{"compound": "MgSc3N", "space_group": "Pm-3m", "system": "neutral N vacancy, 35-atom cell", "method": "r2SCAN meta-GGA", "N(E) within ~0.4 eV of EF [states/eV per atom]": 0.785}
{"compound": "CdIn4Sb4Se", "space_group": "Cm, no. 8", "system": "V_Sb[0] center (site 1 of 4), 30-atom supercell, referenced to the pure elements", "method": "HSE06 hybrid DFT", "remark": "doubtful: it includes the strain energy of another functional's geometry", "defect formation enthalpy ΔHf [eV]": 2.73}
{"compound": "FeO4SnZn", "space_group": "Imma, no. 74", "system": "Ar_i[0] center, cell size N_atoms = 28", "method": "r2SCAN meta-GGA", "N(E) within ~0.4 eV of EF [states/eV per atom]": 0.129, "near-EF spin polarization [%]": -90.10, "total magnetic moment per cell [Bohr magnetons]": 16.15, "largest atomic spin magnetic moment [Bohr magnetons]": 3.561}
{"compound": "Hf2Zr7TiZn10", "space_group": "I4mm", "method": "GGA-PBEsol", "bulk modulus B0 [GPa]": 121}
{"compound": "BeCN2(110) surface", "space_group": "I-42d, no. 122", "system": "d_slab = 8.1 Å", "method": "HSEsol", "ionization potential (IP) [eV]": 7.43}
{"compound": "PbRb2S4Th", "space_group": "P2/m, no. 10", "system": "Sr_Pb center, 1 in every 4 substituted", "method": "PET-MAD-S 1.6 (machine-learned potential)", "substitutional energy [eV]": -3.66}
{"compound": "Al2Cu3Ti(10-10) surface", "space_group": "P63/mmc, no. 194", "system": "d_slab = 10.6 Å", "method": "HSE06 hybrid DFT", "remark": "doubtful: it includes the strain energy of another functional's geometry", "surface energy γ [J m⁻²]": 1.90}
{"compound": "lithium fluoride", "space_group": "I4/mmm, no. 139", "system": "V_Li[0] center, (001)-oriented, in-plane biaxial strain of -1.6%, supercell size 32 atoms", "method": "PBEsol+D3(BJ)", "total magnetic moment per cell [Bohr magnetons]": 1, "largest atomic spin magnetic moment [Bohr magnetons]": 0.091}
{"compound": "AuMnZn6", "space_group": "P4/mmm, no. 123", "system": "Pd_Au center, 1 in every 4 substituted", "method": "SOGGA", "N(E) within ~0.4 eV of EF [states/eV per atom]": 0.342, "near-EF spin polarization [%]": -20.79, "total magnetic moment per cell [Bohr magnetons]": 12.94, "largest atomic spin magnetic moment [Bohr magnetons]": 3.142}
{"compound": "CoIrZnZr", "space_group": "F-43m, no. 216", "method": "MACE-MPA-0 (machine-learned potential)", "remark": "without LO-TO splitting", "highest-frequency Γ mode without LO–TO splitting [cm⁻¹]": 213}
{"compound": "BrCs2F2I3Ru", "space_group": "Fmm2, no. 42", "method": "r2SCAN meta-GGA", "remark": "doubtful", "me* [m_0]": 6.31}
{"compound": "CdPb4S5(001) surface", "space_group": "I4/m, no. 87", "system": "d_slab = 5.9 Å", "method": "HISS", "calculated VBM–CBM gap [eV]": 2.75}
{"compound": "Ca2Ga2O5", "space_group": "Ima2, no. 46", "system": "P_Ga center (6-fold site), 1 in every 8 substituted", "method": "HSE06 hybrid DFT", "substitutional energy [eV]": 2.84}
{"compound": "C4NbZr3", "space_group": "Cmmm, no. 65", "system": "V_Zr[0] center (site 1 of 2), cell size N_atoms = 32", "method": "DFT-LDA", "N(E) within ~0.4 eV of EF [states/eV per atom]": 0.261}
{"compound": "Bi2Ca3O2Sr2", "space_group": "P-4m2, no. 115", "method": "DFT-LDA", "hole effective mass (harmonic mean over directions) [m_0]": 0.169, "polycrystalline shear modulus in the Voigt-Reuss-Hill approximation [GPa]": 31.42, "Young's modulus (Voigt–Reuss–Hill average) [GPa]": 80.06, "max. Γ phonon freq. (computed cell) [cm⁻¹]": 441.2, "Voigt-Reuss-Hill Poisson ratio ν_VRH": 0.274, "speed of sound (longitudinal, polycrystalline) [km/s]": 4.241}
{"compound": "FeInO6Zn3", "space_group": "R3m, no. 160", "system": "V_O[0] center (site 5 of 6), 33-atom supercell, referenced to the pure elements", "method": "r2SCAN meta-GGA", "remark": "not the ground state; doubtful: it includes the strain energy of another functional's geometry", "defect formation enthalpy ΔHf [eV]": 4.45}